Task: estimate the r2SCAN result for hexagonal Ba3Ir2NiO9 (space group P6_3/mmc).
Answer: density 8.16 g/cm³, decomposition energy (negative if stable) 16 meV/atom, cohesive energy per atom 5.25 eV/atom and density of states at the Fermi level 0.48 per eV per atom

Task: estimate the vdW-DF-cx result for hexagonal Ru3W (space group P6_3/mmc).
Answer: density 14.50 g/cm³, decomposition energy (negative if stable) -8 meV/atom and density of states at the Fermi level 1.01 per eV per atom

Q: What does r²SCAN+rVV10 give for rhombohedral GeSbTe3 (space group R3m)?
A: The density is 6.37 g/cm³, the decomposition energy (negative if stable) is 44 meV/atom, the cohesive energy per atom is 2.94 eV/atom and the density of states at the Fermi level is 0.52 per eV per atom.

Task: estimate the r2SCAN result for orthorhombic As3SSc4 (space group Cmmm).
Answer: density 4.57 g/cm³, decomposition energy (negative if stable) 3 meV/atom, cohesive energy per atom 5.21 eV/atom and density of states at the Fermi level 0.23 per eV per atom

Q: What does r2SCAN give for tetragonal BInNdPd4Rh2 (space group P4mm)?
A: The density is 10.58 g/cm³, the decomposition energy (negative if stable) is 13 meV/atom and the density of states at the Fermi level is 0.36 per eV per atom.

Task: estimate the r2SCAN result for HfNbO4 (space group I41md).
Answer: density 7.54 g/cm³, decomposition energy (negative if stable) 87 meV/atom and cohesive energy per atom 7.24 eV/atom

Task: estimate the r2SCAN result for orthorhombic InOSc2 (space group Cmcm).
Answer: density 5.23 g/cm³, decomposition energy (negative if stable) 31 meV/atom and density of states at the Fermi level 0.41 per eV per atom

Task: estimate the r2SCAN result for orthorhombic Cl4H2Sr (space group Fdd2).
Answer: density 2.12 g/cm³, decomposition energy (negative if stable) 45 meV/atom and cohesive energy per atom 3.18 eV/atom

As measured, GaLiSe2 (Pna21) has a density of 4.24 g/cm³ (single crystal, calculated from X-ray cell).
Task: estimate the r²SCAN+rVV10 result for orthorhombic GaLiSe2.
Answer: density 4.22 g/cm³, decomposition energy (negative if stable) -73 meV/atom and cohesive energy per atom 3.55 eV/atom

Q: What does r²SCAN+rVV10 give for RbVO3 (space group Pbcm)?
A: The density is 3.68 g/cm³, the decomposition energy (negative if stable) is -20 meV/atom and the cohesive energy per atom is 5.44 eV/atom.

Task: estimate the r²SCAN+rVV10 result for TaNi4Al3 (space group R-3m).
Answer: density 8.33 g/cm³, decomposition energy (negative if stable) 46 meV/atom, cohesive energy per atom 5.41 eV/atom and density of states at the Fermi level 0.51 per eV per atom

Q: What does r2SCAN give for Ti2PtGa (space group I4/mmm)?
A: The density is 9.60 g/cm³, the decomposition energy (negative if stable) is 17 meV/atom, the cohesive energy per atom is 5.24 eV/atom and the density of states at the Fermi level is 0.56 per eV per atom.

Q: What does r²SCAN+rVV10 give for rhombohedral In4Li3Y (space group R-3m)?
A: The density is 5.61 g/cm³, the decomposition energy (negative if stable) is 53 meV/atom, the cohesive energy per atom is 2.88 eV/atom and the density of states at the Fermi level is 0.38 per eV per atom.

Task: estimate the r2SCAN result for Ti4Ga5Al (space group P4/m).
Answer: density 6.04 g/cm³, decomposition energy (negative if stable) -2 meV/atom, cohesive energy per atom 4.16 eV/atom and density of states at the Fermi level 0.52 per eV per atom

Q: What does r2SCAN give for La3AgSiS7 (space group P63)?
A: The density is 4.65 g/cm³, the decomposition energy (negative if stable) is -32 meV/atom and the cohesive energy per atom is 5.20 eV/atom.

Q: What does r2SCAN give for orthorhombic S2Sc3Si (space group Immm)?
A: The density is 3.36 g/cm³, the decomposition energy (negative if stable) is 9 meV/atom and the density of states at the Fermi level is 0.29 per eV per atom.

Q: What does r2SCAN give for tetragonal HfSnY (space group P4/nmm)?
A: The density is 8.28 g/cm³, the decomposition energy (negative if stable) is 17 meV/atom, the cohesive energy per atom is 5.21 eV/atom and the density of states at the Fermi level is 0.57 per eV per atom.

Task: estimate the r2SCAN result for TaW7 (space group P4/mmm).
Answer: density 18.84 g/cm³, decomposition energy (negative if stable) 2 meV/atom and density of states at the Fermi level 0.31 per eV per atom

Q: What does r2SCAN give for hexagonal MnSn (space group P6/mmm)?
A: The density is 7.18 g/cm³, the decomposition energy (negative if stable) is 10 meV/atom, the cohesive energy per atom is 3.29 eV/atom and the density of states at the Fermi level is 0.41 per eV per atom.

Task: estimate the r2SCAN result for tetragonal CaCu2Ga2 (space group P4/nmm).
Answer: density 5.85 g/cm³, decomposition energy (negative if stable) 22 meV/atom, cohesive energy per atom 3.45 eV/atom and density of states at the Fermi level 0.43 per eV per atom

Q: What does r²SCAN+U give for Ca3FeGe2O8 (space group Pmc21)?
A: The density is 3.93 g/cm³ and the decomposition energy (negative if stable) is 55 meV/atom.

Q: What does r2SCAN give for monoclinic Au11Mn3 (space group C2/m)?
A: The density is 16.23 g/cm³, the decomposition energy (negative if stable) is 2 meV/atom, the cohesive energy per atom is 3.56 eV/atom and the density of states at the Fermi level is 0.29 per eV per atom.

Task: estimate the r2SCAN result for monoclinic AsMg2P3Si2 (space group C2).
Answer: density 2.64 g/cm³, decomposition energy (negative if stable) 3 meV/atom and cohesive energy per atom 3.72 eV/atom

Q: What does r2SCAN give for orthorhombic Cu2MnS3 (space group Fdd2)?
A: The density is 4.23 g/cm³, the decomposition energy (negative if stable) is 16 meV/atom, the cohesive energy per atom is 3.86 eV/atom and the density of states at the Fermi level is 0.46 per eV per atom.

Task: estimate the r²SCAN+U result for triclinic MgO6V2 (space group P-1).
Answer: density 3.66 g/cm³ and decomposition energy (negative if stable) 16 meV/atom

Task: estimate the rev-vdW-DF2 result for orthorhombic AgPd2Pt (space group Pmmm).
Answer: density 13.76 g/cm³, decomposition energy (negative if stable) 39 meV/atom and density of states at the Fermi level 1.60 per eV per atom

Task: estimate the r²SCAN+rVV10 result for Y3BiTe3 (space group P21/m).
Answer: density 5.98 g/cm³, decomposition energy (negative if stable) 47 meV/atom, cohesive energy per atom 4.78 eV/atom and density of states at the Fermi level 0.038 per eV per atom

Q: What does r2SCAN give for orthorhombic CGaNb3 (space group Cmcm)?
A: The density is 8.04 g/cm³, the decomposition energy (negative if stable) is -26 meV/atom, the cohesive energy per atom is 6.52 eV/atom and the density of states at the Fermi level is 0.45 per eV per atom.

Q: What does r2SCAN give for tetragonal Ru3Ta2Y (space group P4/mmm)?
A: The density is 12.10 g/cm³, the decomposition energy (negative if stable) is -8 meV/atom, the cohesive energy per atom is 6.94 eV/atom and the density of states at the Fermi level is 0.30 per eV per atom.

Q: What does r2SCAN give for orthorhombic C2SiZr4 (space group Cmcm)?
A: The density is 6.11 g/cm³, the decomposition energy (negative if stable) is 58 meV/atom, the cohesive energy per atom is 6.98 eV/atom and the density of states at the Fermi level is 0.44 per eV per atom.

Q: What does r²SCAN+rVV10 give for monoclinic CuP3Si2 (space group Cc)?
A: The density is 3.32 g/cm³, the decomposition energy (negative if stable) is -103 meV/atom and the cohesive energy per atom is 4.34 eV/atom.

Q: What does r²SCAN+rVV10 give for orthorhombic AlH5Mg (space group C222_1)?
A: The density is 1.52 g/cm³, the decomposition energy (negative if stable) is 8 meV/atom and the cohesive energy per atom is 2.62 eV/atom.